[DFT-r2SCAN] TiHf2SiO8 [Pm]: formation energy per atom = -3.41 eV per atom
[DFT-PBEsol] GeZrO3 [Amm2]: formation energy per atom = -2.40 eV per atom
[HSE06@PBE] Ge8S2Se3Te3 [Pmm2]: theoretical direct band gap = 0.705 eV
[HSEsol] PbZrO3 (lead(II) zirconate) [Amm2], (001)-plane biaxial strain: -2.4%: theoretical direct band gap = 3.916 eV
[PET-OMat-S (machine-learned potential)] LaNi2Ge2 [I4/mmm], +1% uniaxial deformation along [001]: lowest optical-branch frequency at the BZ center (negative for an imaginary mode) = 58.49 cm^-1
[DFT (LDA)] CrPtS4 [P2/m]: near-Fermi-level density of states (DOS, window half-width ≈ 0.2 eV) = 0.475 states/eV per atom, spin polarization around the Fermi energy = 48.90 %, highest spin magnetic moment among all atomic sites = 2.445 Bohr magnetons
[r2SCAN+rVV10] ZrTiS2Se2 [P3m1]: formation energy per atom = -1.56 eV per atom
[r2SCAN+rVV10] ordered GaTe0.5Se0.5 [P-6m2], P-6m2 ordering, 5% unlike pairs (remark: doubtful: it includes the strain energy of another functional's geometry): formation energy per atom = -0.51 eV per atom